First-principles data

Within RPBE, Li2MgBi (P4/mmm) (remark: doubtful: the cell and its end members may not have kept one structure) is found to have an alloy formation enthalpy from the P4/mmm parent compounds LiBi and LiMg of -116.1 meV atom⁻¹.

Within GGA-PBE, Li4Mg3Bi (Im-3m) (remark: doubtful: the cell and its end members may not have kept one structure) is found to have an alloy formation enthalpy from the P4/mmm parent compounds LiBi and LiMg of -59.11 meV atom⁻¹.

Within RPBE, Li4MgBi3 (I4/mmm) (remark: doubtful: the cell and its end members may not have kept one structure) is found to have an alloy formation enthalpy from the P4/mmm parent compounds LiBi and LiMg of -24.79 meV atom⁻¹.